DFT results

| formula | space group | system | theory | remark | result | lab value |
|---|---|---|---|---|---|---|
| Ga2NP | P-4m2 | C substituting for N, 1 in 8 | PBE+D3 | - | computed energy separation between the highest filled and lowest empty states 0.000 eV | - |
| HfPtSi | Pnma | Ti substituting for Hf, 1 in 8 | hybrid DFT (HSE06) | - | computed energy separation between the highest filled and lowest empty states 0.000 eV | - |
| hexagonal RbSn₂AsBr₂ | P6̄m2 | neutral Sn self-interstitial (Snᵢ), calculated in a cell of 24 atoms | PW91 | - | computed energy separation between the highest filled and lowest empty states 0.000 eV | - |
| trigonal TiSnS₃Se | P3m1 | neutral vacancy on the S sublattice (VS) (site 1 of 3), calculated in a cell of 24 atoms | PBE+D3(BJ) | - | computed energy separation between the highest filled and lowest empty states 0.000 eV | - |
| trigonal CdZn₅S₃Te₃ | P3m1 | substitutional P on the Te site (PTe) (next to 1 Cd and 3 Zn), 1/9 substitution | DFT (LDA) | - | computed energy separation between the highest filled and lowest empty states 0.000 eV | - |
| monoclinic InGaAl₂As₂Sb₂ | Pm | substitutional Pb on the Al site (PbAl) (next to 3 As and 1 Sb), (001) biaxial strain ε∥ = +1.2% (ordered-cell indexing), 1 of 8 sublattice sites | TPSS | - | computed energy separation between the highest filled and lowest empty states 0.000 eV | - |
| trigonal Bi₂SbTe₃ | P3m1 | neutral vacancy on the Te sublattice (VTe) (site 3 of 6), calculated in a cell of 36 atoms | r2SCAN+D3(BJ) | - | computed energy separation between the highest filled and lowest empty states 0.000 eV | - |
| 3R graphite (carbon) | - | substitutional N (NC), doped with 3.12% nitrogen and biaxially strained by -0.75% in the (0001) plane | rev-vdW-DF2 | - | computed energy separation between the highest filled and lowest empty states 0.000 eV; computed widest band gap in the vicinity of the Fermi level 0.201 eV | undoped C (diamond, Fd-3m): band gap 5.45 eV (298 K) |
| monoclinic InGaAsSb | Pm | - | DFT (PBEsol) | - | computed energy separation between the highest filled and lowest empty states 0.000 eV | - |
| monoclinic Ge₂Si₇C₃ | Cm | neutral vacancy on the Si sublattice (VSi) (site 7 of 7), calculated in a cell of 36 atoms | DFT (PBE) | - | computed energy separation between the highest filled and lowest empty states 0.000 eV | - |
| rhombohedral ordered In₀.₂₅Ga₀.₇₅Sb | R3m | substitutional Hg on the Ga site (HgGa) (site 2 of 3), 1/12 substitution | DFT (PBE) | - | computed energy separation between the highest filled and lowest empty states 0.000 eV | - |
| Sr2CoReO6 | I4/m | - | DFT (PBE) | - | computed energy separation between the highest filled and lowest empty states 0.000 eV | - |
| orthorhombic ordered Si₀.₅Ge₀.₅ | Pmma | neutral vacancy on the Ge sublattice (VGe), calculated in a cell of 32 atoms | SCAN | - | computed energy separation between the highest filled and lowest empty states 0.000 eV | - |
| rhombohedral ordered HgSe₀.₅Te₀.₅ | R3m | substitutional Ga on the Hg site (GaHg) (next to 1 Se and 3 Te), 1/14 substitution | DFT (PBEsol) | - | computed energy separation between the highest filled and lowest empty states 0.000 eV | - |
| InGaN2 | Cm | neutral Ga interstitial, 36-atom cell | DFT (r2SCAN) | - | computed energy separation between the highest filled and lowest empty states 0.000 eV | - |
| trigonal Ga₄Te₂SeS | P3m1 | neutral Ga-on-Te antisite defect (GaTe) (site 1 of 2), calculated in a cell of 32 atoms | BLYP+D3 | - | computed energy separation between the highest filled and lowest empty states 0.000 eV | - |
| orthorhombic InGaAl₂N₄ | Pmm2 | neutral vacancy on the Ga sublattice (VGa), calculated in a cell of 32 atoms | DFT (PBE) | doubtful | computed energy separation between the highest filled and lowest empty states 0.339 eV | - |
| monoclinic Li₃Ti₂Ni₂O₈ | C2/m | - | DFT (LDA) | - | computed energy separation between the highest filled and lowest empty states 0.000 eV | - |
| trigonal In₂AlP₂As | P3m1 | substitutional Ge on the Al site (GeAl), 1/4 substitution | HSEsol | - | computed energy separation between the highest filled and lowest empty states 0.000 eV | - |
| trigonal selenium (Se) | P3₁21 | substitutional Sb (SbSe), 11.1% Sb doping | r2SCAN+D3(BJ) | - | computed energy separation between the highest filled and lowest empty states 0.000 eV | - |
| tetragonal WO3 | P4/ncc | N substituting for O (next to 1 W), 8.33% N | PBE0 | - | computed energy separation between the highest filled and lowest empty states 0.000 eV; net spin magnetisation per cell 1 μ_B; largest local magnetic moment (spin contribution) 0.560 μ_B | - |
| CsCl-type IrGa | Pm3̄m | neutral C interstitial (Cᵢ), calculated in a cell of 32 atoms | mBJ | - | computed energy separation between the highest filled and lowest empty states 0.000 eV | - |
| trigonal Bi₅SbSe₄Te₅ | P3m1 | substitutional I on the Se site (ISe) (site 3 of 4), 25% I doping | PBEsol+D3 | - | computed energy separation between the highest filled and lowest empty states 0.000 eV | - |
| trigonal Ga₄PAsSb₂ | P3m1 | neutral Ga-on-P antisite defect (GaP), calculated in a cell of 32 atoms | PBE+D3 | - | computed energy separation between the highest filled and lowest empty states 0.000 eV | - |
| trigonal ordered Ge₀.₇₅Si₀.₂₅ | P3m1 | substitutional Al on the Ge site (AlGe) (site 6 of 9), 1/27 substitution | DFT (PBEsol) | - | computed energy separation between the highest filled and lowest empty states 0.000 eV | - |
| In2Ga9GeAs12 | P3m1 | far pair | DFT (r2SCAN) | - | computed energy separation between the highest filled and lowest empty states 0.000 eV | - |
| orthorhombic ordered MgSe₀.₅Te₀.₅ | Pmn2₁ | neutral vacancy on the Mg sublattice (VMg) (next to 1 Se and 3 Te), calculated in a cell of 32 atoms | hybrid DFT (HSE06) | - | computed energy separation between the highest filled and lowest empty states 1.377 eV | - |
| monoclinic Sb₂SeTe₂ | Cm | substitutional I on the Te site (ITe) (site 4 of 4), 6.25% I doping | PBE+D3(BJ) | - | computed energy separation between the highest filled and lowest empty states 0.000 eV | - |
| rhombohedral MgZnSi₂O₆ | R3 | substitutional vanadium on the Si site (site 1 of 2), 7.14% V doping | HSE03 | - | computed energy separation between the highest filled and lowest empty states 2.988 eV; net spin magnetisation per cell 1 μ_B; largest local magnetic moment (spin contribution) 0.799 μ_B | - |
| Pb4SnS5 | R-3m | Br substituting for S (site 1 of 3), 6.67% Br | DFT (PBEsol) | - | computed energy separation between the highest filled and lowest empty states 0.000 eV | - |
| luzonite-type In₀.₂₅Ga₀.₇₅As | - | substitutional Pb on the In site (PbIn), 1/4 substitution | DFT (LDA) | - | computed energy separation between the highest filled and lowest empty states 0.000 eV | - |
| hexagonal ordered MoS₁.₅Se₀.₅ | P6̄m2 | substitutional Fe on the Mo site (FeMo) (site 1 of 3), 1/12 substitution | PBE+D3(BJ) | - | computed energy separation between the highest filled and lowest empty states 0.000 eV | - |